Simulation summary

According to PBEsol on HSE06 geometries, a nearest-neighbor Nb_Zr–V_O pair in baddeleyite (ZrO2) (charge 0, spin 1/2, on the O site with 4 Zr at a mean 2.21 Å, about C1 symmetry, nucleus: Zr with 6 O at 2.03 to 2.31 Å, 3.35 Å from the atom with the most spin) (remark: hardly checked against measurements for such a metal; the isotropic part lacks core polarization) has an axial ⁹¹Zr hyperfine coupling b (A∥ = a + 2b) of 1.72 MHz. At the HSE06 hybrid DFT level, a nearest-neighbor Fe_Ga–F_i pair in GaN (charge -1, spin 5/2, about Cs symmetry) shows a net spin on all the F atoms of 0.07 electrons, a net spin on all the Fe atoms of 4.16 electrons, a net spin on all the Ga atoms of 0.08 electrons and a net spin on all the N atoms of 0.69 electrons. At the HSE06 hybrid DFT level, H on Sb's site in Al8SbAs7 (space group F-43m) (an ordered alloy) (remark: a further charge may be stable) shows a highest stable charge of 2 e. According to HISS + one-dimensional multiphonon theory with HSE06 coupling, the point defect V_Y in cubic Y2O3 (space group Ia-3, No. 206) (on the Y site with 6 O neighbours at a mean 2.28 Å, net spin 3 μB at charge +2 and 2 μB at charge +1) (remark: the spin is unsure; the host also self-traps holes; such values missed their lab check badly, and real capture can be far faster) has a direct multiphonon capture cross-section at 300 K (hole capture at charge +1) of 1.4e-18 cm². According to LAK ΔSCF on r2SCAN geometries, a Si atom (bonded to 4 O at 1.57 to 1.67 Å; 3.0 Å from the defect's centre; 4.5 Å into the amorphous SiO2 from the electrode's outer plane) at Mg on Si's site (3.2 Å into the amorphous SiO2 from the electrode's outer plane) in a stack of amorphous SiO2 between Mo(110) electrodes with 1.8 more O per nm² (remark: atoms' shifts narrowly missed their lab check; one small model of the interface; the stack has a lower, rebuilt form; includes a wider rearrangement of the stack; the frozen core made Si's shifts 12% too large in test molecules) has a core-level Si 2p binding-energy shift (relative to the same atom without the defect) of -0.63 eV. At the r2SCAN meta-GGA level, magnesium on the aluminum sublattice at the Sb-core 30° Shockley partial dislocation in AlSb (space group F-43m, No. 216) (Burgers vector 1/6⟨112⟩, line along ⟨110⟩, glide plane (111), core structure: glide set, with its core atoms paired along the line, one defect per 17.5 Å of line) shows a distance from Mg to its nearest atom (in the bulk, charge -1) of 2.76 Å and a Löwdin charge of Mg (in the bulk, charge -1) of 1.36 e. According to RPBE, a supported Nb_3 cluster on bare TiC(100) (lowest form found, unreacted with the surface) (remark: the same calculation in r2SCAN+rVV10 missed its lab check; rests on an intact structure that is metastable against reacting with the surface) has a binding energy per atom against isolated adatoms (positive if bound) of 0.79 eV, an energy to detach one atom as an isolated adatom of 1.48 eV, an energy per atom relative to the bulk metal of 1.33 eV and a binding energy per atom against free atoms (positive if bound) of 5.06 eV. According to r2SCAN ΔSCF on HSE06 geometries, a Si atom (bonded to 1 O at 1.62 Å and 3 Si at 2.32 to 2.34 Å; bonded to the added O; 3.2 Å into the Si from the interface) at interstitial O (charge 0; 2.0 Å into the Si from the interface) in a stack of SiO2/Si(110) (remark: atoms' shifts narrowly missed their lab check; one small model of the interface; the frozen core made Si's shifts 12% too large in test molecules) has a core-level Si 2p binding-energy shift (relative to the same atom without the defect) of 0.73 eV. According to r2SCAN meta-GGA, an O atom (bonded to 1 In and 3 Zn at 1.93 to 2.37 Å) in In-Ga-Zn oxide (amorphous, 5:1:6 metal atomic ratio) (defect-free, quenched sample 7) (remark: such values missed their lab check; a learned potential made the glass) has a quadrupole coupling C_Q of ¹⁷O of 3.13 MHz and a field-gradient asymmetry η of 0.77. At the RPBE on rescaled r2SCAN geometries level, a freestanding nanowire (growth direction [100], diameter 1.02 nm) of HfN (space group Fm-3m, No. 225) (32 atoms per repeat, as Hf16N16) (remark: not checked against measurements) shows an excess energy over the bulk crystal (0 K) of 0.472 eV/atom and an excess energy per nominal surface area (0 K) of 1.65 J/m². According to binary-encounter-Bethe (BEB) theory on Hartree-Fock orbitals with an ωB97M-V threshold, gaseous Mo(CO)5(py) (name: pentacarbonyl(pyridine)molybdenum) (remark: not checked against measurements; its ionization threshold is unsure) has a total electron-impact ionization cross section at 50 eV of 26.7 Å², a total electron-impact ionization cross section at 70 eV of 29.3 Å², a total electron-impact ionization cross section at 100 eV of 29.4 Å², a total electron-impact ionization cross section at 200 eV of 24.5 Å², a total electron-impact ionization cross section at 500 eV of 15.0 Å² and a total electron-impact ionization cross section at 1000 eV of 9.22 Å². According to RPBE//r2SCAN+rVV10, the etch step *TaBr2 + *Br → TaBr3(g) (the Ta is an adatom, and takes Br from the terrace) on Ta(110) with its terrace covered by 3.3 Br per nm² (1.23 nm² cell) (remark: not checked against measurements) has a reaction energy (to the adsorbed product in its lowest form found) of 0.53 eV.